Compound; Space group; Case; Method; Result
MnP-type IrSi; Pnma; -; HSEsol; average DOS within approximately ±0.4 eV of the Fermi level 0.283 states/eV per atom
Nb2Hf2C2SeS; P3m1, no. 156; superlattice period 2 + 2; mBEEF; average DOS within approximately ±0.4 eV of the Fermi level 0.319 states/eV per atom
AgInTe2; Pmn21; -; PBEsol; average DOS within approximately ±0.4 eV of the Fermi level 0.121 states/eV per atom
Ni6CuAu; P2/c; 2 + 2 superlattice; PBEsol; "average DOS within approximately ±0.4 eV of the Fermi level 1.409 states/eV per atom; spin polarization ratio near the Fermi energy -55.24 %"
Au2TaMg; P4/mmm, no. 123; -; WC; average DOS within approximately ±0.4 eV of the Fermi level 0.550 states/eV per atom
NiPtCo; P-6m2, no. 187; -; v2-sregTM; "average DOS within approximately ±0.4 eV of the Fermi level 1.110 states/eV per atom; spin polarization ratio near the Fermi energy -72.54 %; maximum local spin moment 1.999 μ_B"
Ta2Te2Se3S3; C2, no. 5; superlattice period 2 + 2; PBEsol; average DOS within approximately ±0.4 eV of the Fermi level 0.319 states/eV per atom
Al2GaInN3P; R3m, no. 160; superlattice period 1 + 1; MGGAC; average DOS within approximately ±0.4 eV of the Fermi level 0.102 states/eV per atom